Simulation summary

Crystal & System & Method & Remark & q for E_VBM ≤ EF ≤ E_CBM in a-In2O3 [e] \\
\hline
an O vacancy with added H near the interface of amorphous HfO2 on amorphous In2O3 & 1.0 Å into the amorphous HfO2 from interface 1 & HSE06 & one site in one model; shallow levels aren't counted; the passivant doesn't stay bonded at the defect; a nearby site is lower; a lower state of another sort isn't counted; its depth differs with its charge & 3 \\